First-principles data

| Compound | Space group | System | Method | Result |
|---|---|---|---|---|
| Ga2AlSb3 | C2221 | - | evGW0@PBEsol | calculated band gap 1.2 eV |
| Ga3BiSe4Te2 | Cm | on the lattice of BiSb3Se4Te2 | HSE | calculated band gap 0.5 eV |
| cubic BaCl2 | Fm-3m | - | r²SCAN | maximum phonon frequency at Γ (simulation cell) 165.5 1/cm |
| tetragonal CdTl<sub>2</sub>GeS<sub>4</sub> | I-42m | - | r2SCAN+SOC | volume 25 Å³/atom |
| tetragonal Al<sub>4</sub>NiAg<sub>3</sub> | P4/mmm | - | LDA | electronic DOS in a window of about ±0.2 eV centered on the Fermi energy 0.337 states/eV per atom |
| tetragonal AlPd<sub>3</sub>Pt<sub>4</sub> | I4/mmm | - | r²SCAN | heat of formation -0.4 eV/atom |
| orthorhombic Al<sub>2</sub>GaBSb<sub>4</sub> | Amm2 | - | PET-OMAD-S (machine-learned potential) | volume 26 Å³/atom |
| delafossite CoPdO<sub>2</sub> | R-3m | -0.75% [1-100] uniaxial strain | MACE-MPA-0 (machine-learned potential) | softest optical mode frequency at q = 0 (negative if unstable) 90.69 1/cm |